First-principles data

Within DFT-PBEsol, SnGeSi$_8$C$_{10}$ (space group No. 6) is found to have an average distance between Sn and its 4 nearest neighbours of 2.075 Å and an average distance between Ge and its 4 nearest neighbours of 1.953 Å. Within DFT-PBE, SnSiO4 (space group C2) is found to have an average distance between Sn and its 4 nearest neighbours of 1.959 Å.